zinc-blende AlP, biaxial ε∥ = -1%, (110) plane by GW (G0W0 from PBE) -> calculated direct band gap 4.152 eV; vs observed: unstrained AlP (cubic, F-43m): smallest direct gap 3.6 eV (4.2 K, at Γ point)
MoSeTe, 2D sheet, strained +1% along both in-plane axes by DFT (PBEsol) -> lowest ω_opt(Γ) (< 0 if imaginary) 137.0 cm^-1
PdNiGe₂ [Pmn2₁], +2.4% axial strain along [010] at fixed cross-section by DFT (PBE) -> mean density of states in a window of roughly ±0.2 eV centred on EF 0.316 states/eV per atom
Ti₂GaSeS₂ [C2] by DFT (PBEsol) -> atomic volume 16.2 Å³ per atom
Al₂SeS [P6̄m2], +2.4% biaxial strain in (0001), no Poisson relaxation by HSE06@PBE -> calculated direct band gap 2.776 eV
ZrMoN₂ [P6̄m2], biaxial ε∥ = +2%, (0001) plane by DFT (PBEsol) -> mean density of states in a window of roughly ±0.2 eV centred on EF 0.268 states/eV per atom, average Fermi velocity 2.296 10⁵ m/s, E_strain 15.08 meV atom⁻¹, mean in-plane stress σ∥ (positive = tensile) 11.24 GPa
Pd [Im3̄m] by SCAN -> mean density of states in a window of roughly ±0.2 eV centred on EF 1.206 states/eV per atom, average Fermi velocity 5.059 10⁵ m/s, structural energy difference ΔE relative to the fcc phase 42.58 meV atom⁻¹
FeIr₂NbO₈ [Imm2] by MACE-MPA-0 (machine-learned potential) -> atomic volume 11.4 Å³ per atom